Calculated properties

## 2H-WSSe (P63mc), sheet, 1 layer
vdW-DF-cx results
remark: doubtful
EA: 3.51 eV

## PtPd<sub>2</sub>Ni<sub>3</sub>Si<sub>3</sub>(010) slab (#38), 10.6 Å thick layer
DFT-PBE results
average nearest-neighbor distance ⟨d<sub>NN</sub>⟩: 2.355 angstrom
extent of the slab's atomic coordinates along the surface normal: 9.278 angstrom
minimum atomic pair distance r<sub>min</sub>: 2.300 angstrom

## Sc4InGa2AlN8 (Cm)
PET-MAD-S 1.6+D3(BJ) (machine-learned potential) results
polycrystalline transverse sound velocity: 4.821 km/s
Debye temperature derived from elastic moduli: 727.8 K

## Ca<sub>2</sub>SiCO<sub>6</sub> (#155), Mg atom occupying a Ca lattice site, 1 out of 8
DFT-r2SCAN results
lattice parameter a: 5.177 angstrom
c: 16.47 angstrom
average distance from the dopant site to its 6 nearest neighbors: 2.168 angstrom
per-atom volume change ΔV/V<sub>0</sub>: -3.156 %

## Ga<sub>3</sub>Al<sub>2</sub>PSbAs<sub>3</sub> (#8)
DFT-PBE results
direction-averaged hole mass m<sub>h</sub> (harmonic mean): 0.143 m0
mixing enthalpy with respect to Cm Ga<sub>3</sub>Al<sub>2</sub>PAs<sub>4</sub> and Cm Ga<sub>3</sub>Al<sub>2</sub>PSb<sub>4</sub>: 21.36 meV/atom

## ZnCl<sub>2</sub> (#166), two-dimensional structure, 1 monolayer
HSE06@PBE results
computed band-gap energy: 6.05 eV

## Si2AsP, Ge substituting for As (site 2 of 3) in a sheet, 11.1% Ge
SCAN results
electron work function: 5.66 eV

## In<sub>3</sub>GaSe<sub>4</sub> (#6), two-dimensional structure, 1 monolayer
DFT-HSE06 results
remark: doubtful
ionization energy: 6.52 eV

## Mo<sub>2</sub>S<sub>3</sub>Se (#156), neutral Mo interstitial, 24-atom supercell
DFT-PBEsol results
remark: doubtful: the moment doesn't fit the electron count, so bands are partly filled on this k-mesh
total spin moment m<sub>s</sub> of the cell: 0.640 μB
highest spin moment of any atom: 0.212 μB

## cubic VC(001) slab, 6.2 Å thick layer
DFT-r2SCAN results
computed band-gap energy: 0.00 eV
measured: bulk VC (NaCl type, Fm-3m): band gap = 0 eV (a metal, no gap)

## Ag2Nb2N3F3 (C2), Co substituting for Ag (next to 3 F and 2 N), 25% Co
PBEsol+U results
total spin moment m<sub>s</sub> of the cell: 2 μB
highest spin moment of any atom: 1.953 μB

## Sr<sub>2</sub>Pt<sub>2</sub>Cd(100) slab (#71), 4.5 Å thick layer
DFT-PBE results
electron work function: 2.97 eV

## CoWP(001) slab (#62), 13.5 Å thick layer
DFT-PBE results
surface energy: 2.43 J m⁻²

## Ba<sub>2</sub>ZrTiO<sub>6</sub> (#225), neutral vacancy on the Ti sublattice, 40-atom supercell
DFT-r2SCAN results
avg. 1NN radial relaxation around the defect (+ outward, − inward): 0.126 angstrom
maximum change in position of a host atom: 0.126 angstrom

## epsilon-Ti<sub>2</sub>N, neutral vacancy on the Ti sublattice, Ti-rich limit, 24-atom supercell
DFT-PBE results
formation enthalpy: 3.70 eV

## AuGaGeTeSe<sub>3</sub> (#1)
DFT-PBE results
mixing enthalpy with respect to I-4 AuGaGeSe<sub>4</sub> and I-4 AuGaGeTe<sub>4</sub>: 3.640 meV/atom
direction-averaged hole mass m<sub>h</sub> (harmonic mean): 0.128 m0

## GaAl<sub>2</sub>As<sub>2</sub>Sb (#156), neutral Al-on-Sb antisite, 24-atom supercell
r2SCAN+D3(BJ) results
computed electronic gap between occupied and empty levels: 0.000 eV

## rock-salt LiCl(110) slab (#225), 9.0 Å thick layer
DFT (LDA) results
EA: 1.79 eV

## Ta<sub>2</sub>W<sub>2</sub>Mo (#107)
DFT-PBE results
elastic stiffness constant C<sub>33</sub>: 416.8 GPa
elastic stiffness constant C<sub>44</sub>: 94.32 GPa
Poisson's ratio from the Hill-averaged bulk and shear moduli: 0.320
longitudinal wave velocity of the polycrystalline aggregate: 4.909 km/s
polycrystalline transverse sound velocity: 2.528 km/s
Debye temperature derived from elastic moduli: 329.4 K

## TiPdSi2 (Pmc21)
DFT-PBE results
DOS within ~0.2 eV of E<sub>F</sub>: 0.444 states/eV per atom

## HfTiO<sub>4</sub>(001) slab (#13), 5.0 Å thick layer
DFT-PBE results
remark: doubtful: it includes the strain energy of another functional's geometry
surface energy: 1.01 J m⁻²

## ScZnInO<sub>4</sub>(11-20) slab (#160), 8.6 Å thick layer
DFT-PBEsol results
remark: doubtful: it includes the strain energy of another functional's geometry
surface energy: 1.11 J m⁻²

## Sn<sub>3</sub>SeTe<sub>2</sub> (#164)
DFT-PBEsol results
E<sub>f</sub>: -0.34 eV/atom

## HfSnSe4 (P-3m1), neutral H interstitial, 24-atom cell, from the pure elements
PET-MAD-S 1.6+D3(BJ) (machine-learned potential) results
formation enthalpy: 0.57 eV

## rock-salt CsI(001) slab, 7.8 Å thick layer
DFT-PBE results
EA: 0.88 eV
measured: CsI (Pm-3m): electron affinity = 0.1 eV

## In<sub>2</sub>GaP<sub>2</sub>Bi (#156), Sn atom occupying a Bi lattice site, 1 out of 4
vdW-DF-cx results
DOS within ~0.4 eV of E<sub>F</sub>: 0.098 states/eV per atom

## PtAg<sub>3</sub>(111) slab (#221), 4.6 Å thick layer
MACE-MPA-0 (machine-learned potential) results
surface energy: 0.86 J m⁻²

## PtSeTe(11-20) slab (#156), 3.9 Å thick layer
DFT-PBEsol results
surface energy: 0.73 J m⁻²

## Ba<sub>2</sub>SrTi<sub>3</sub>O<sub>9</sub> (#164)
rigid-ion Morse (force field) results
G<sub>Hill</sub>: 89.52 GPa
Hill-averaged Young's modulus: 227.3 GPa
highest Gamma-point phonon wavenumber of the calculated cell: 760.0 cm⁻¹
Poisson's ratio from the Hill-averaged bulk and shear moduli: 0.270
longitudinal wave velocity of the polycrystalline aggregate: 7.044 km/s
polycrystalline transverse sound velocity: 3.956 km/s

## HfZr<sub>3</sub>O<sub>8</sub> (#38), neutral Li interstitial, 24-atom supercell, referenced to the pure elements
DFT-PBEsol results
formation enthalpy: 1.67 eV

## ThGeSe (#139)
PET-OMat-S (machine-learned potential) results
G<sub>Hill</sub>: 56.01 GPa
Hill-averaged Young's modulus: 138.4 GPa
elastic stiffness constant C<sub>11</sub>: 162.3 GPa
elastic stiffness constant C<sub>12</sub>: 50.34 GPa
elastic stiffness constant C<sub>13</sub>: 53.12 GPa
elastic stiffness constant C<sub>33</sub>: 147.9 GPa

## rhombohedral BN, two-dimensional structure, 2-layer
rev-vdW-DF2 results
direction-averaged hole mass m<sub>h</sub> (harmonic mean): 1.305 m0